Calculated properties

An ordered monolayer of the phosphonic acid C12H27O3P (R-PO(OH)2 → RPO3H* + H*, R = dodecyl, H* on a surface anion) on adsorbate-free monoclinic WO₃(001) surface was studied in optB88-vdW on rev-vdW-DF2 geometries (remark: not checked against measurements; a small difference, which magnifies errors; at one density or more, protons moved, so the layer isn't quite the equation's product), where its ΔE_rxn per additional molecule for a coverage change from 1.84 to 3.69 nm⁻² (exothermic if negative) equals -3.4 eV.
Within rev-vdW-DF2, an ordered monolayer of the aminosilane C14H16F17NSi (O-H* + R-SiMe2(NMe2) → O-SiMe2R* + HNMe2, R = 1H,1H,2H,2H-perfluorodecyl) on α-quartz SiO2(0001) with 9.7 geminal silanols per nm² (remark: not checked against measurements; a small difference, which magnifies errors) is found to have a ΔE_rxn per additional molecule for a coverage change from 1.95 to 2.44 nm⁻² (exothermic if negative) of -0.7 eV and a ΔE_rxn per additional molecule for a coverage change from 2.44 to 3.25 nm⁻² (exothermic if negative) of 2.6 eV.
An inhibitor layer of benzoic acid (bound by PhCOOH → C7H5O2* + ½ H2) on Cu(111) (clean surface) (1.48 nm² cell) was studied in r²SCAN+rVV10 (remark: this method missed its lab check on layers' densities and losses), where its ΔE_rxn per added molecule, 4 → 4.7 nm⁻² equals -1.40 eV, its ΔE_rxn per added molecule, 4.7 → 5.4 nm⁻² equals -0.59 eV and its ΔE_rxn per added molecule, 5.4 → 6.1 nm⁻² equals 1.99 eV.
Within r²SCAN+rVV10 on rev-vdW-DF2 geometries, an ordered monolayer of the thiol C12H10S (R-SH → RS* + H*, R = biphenyl-4-yl, H* on a surface anion) on adsorbate-free monoclinic HfO₂(1̄11) surface (remark: not checked against measurements; a small difference, which magnifies errors; at one density or more, protons moved, so the layer isn't quite the equation's product) is found to have a ΔE_rxn per additional molecule for a coverage change from 2.29 to 4.58 nm⁻² (exothermic if negative) of -0.9 eV.
Within r²SCAN+rVV10, an inhibitor layer of 1-hexene (bound by BuCHCH2 → C6H11* + ½ H2) on Ru(0001) (clean surface) (1.57 nm² cell) (remark: this method missed its lab check on layers' densities and losses; the full layer's count is a toss-up) is found to have a ΔE_rxn per added molecule, 3.8 → 4.4 nm⁻² of -1.06 eV and a ΔE_rxn per added molecule, 4.4 → 5.1 nm⁻² of -0.29 eV.
An ordered monolayer of the sulfonic acid C8H18O3S (R-SO3H → RSO3* + ½ H2, R = octyl) on adsorbate-free Mo(110) surface was studied in optB88-vdW on rev-vdW-DF2 geometries (remark: not checked against measurements; a small difference, which magnifies errors), where its ΔE_rxn per additional molecule for a coverage change from 3.58 to 4.09 nm⁻² (exothermic if negative) equals -3.8 eV and its ΔE_rxn per additional molecule for a coverage change from 4.09 to 4.77 nm⁻² (exothermic if negative) equals -3.9 eV.
Within HSE06-D3(BJ)//r²SCAN+rVV10, an inhibitor layer of 2,2,6,6-tetramethyl-3,5-heptanedione (enol) (bound by Hthd + OH* → C11H19O2* + H2O) on amorphous Al2O3 with 7.2 OH per nm² (1.11 nm² cell) (remark: r2SCAN+rVV10 missed its lab check on layers' densities and losses; one patch of a glass that a learned potential made; the slab has a lower form) is found to have a ΔE_rxn per added molecule, 0 → 0.9 nm⁻² of -0.99 eV, a ΔE_rxn per added molecule, 0.9 → 1.8 nm⁻² of -0.90 eV and a ΔE_rxn per added molecule, 1.8 → 2.7 nm⁻² of 3.34 eV.
An inhibitor layer of 1-hexene (bound by BuCHCH2 → C6H11* + ½ H2) on W(110) (clean surface) (1.48 nm² cell) was studied in r²SCAN+rVV10 (remark: this method missed its lab check on layers' densities and losses), where its ΔE_rxn per added molecule, 0 → 0.7 nm⁻² equals -2.25 eV, its ΔE_rxn per added molecule, 0.7 → 1.3 nm⁻² equals -2.39 eV, its ΔE_rxn per added molecule, 1.3 → 2 nm⁻² equals -1.73 eV, its ΔE_rxn per added molecule, 2 → 2.7 nm⁻² equals -2.15 eV, its ΔE_rxn per added molecule, 2.7 → 3.4 nm⁻² equals -0.46 eV and its ΔE_rxn per added molecule, 3.4 → 4 nm⁻² equals 0.03 eV.
Within optB88-vdW on rev-vdW-DF2 geometries, an ordered monolayer of the phosphonic acid C12H27O3P (R-PO(OH)2 → RPO3* + H2, R = dodecyl) on uncoated TiN(100) substrate (remark: not checked against measurements; a small difference, which magnifies errors) is found to have a ΔE_rxn per additional molecule for a coverage change from 3.20 to 3.74 nm⁻² (exothermic if negative) of -2.5 eV and a ΔE_rxn per additional molecule for a coverage change from 3.74 to 4.48 nm⁻² (exothermic if negative) of -3.5 eV.
Within optB88-vdW//r²SCAN+rVV10, an inhibitor layer of pinacolborane (bound by HBpin + H* → BC6H12O2* + H2) on amorphous Si3N4 with 4.3 NH2 and 4.3 NH per nm² (1.16 nm² cell) (remark: r2SCAN+rVV10 missed its lab check on layers' densities and losses; one patch of a glass that a learned potential made; the slab has a lower form) is found to have a ΔE_rxn per added molecule, 0 → 0.9 nm⁻² of -1.36 eV, a ΔE_rxn per added molecule, 0.9 → 1.7 nm⁻² of -1.39 eV and a ΔE_rxn per added molecule, 1.7 → 2.6 nm⁻² of -0.89 eV.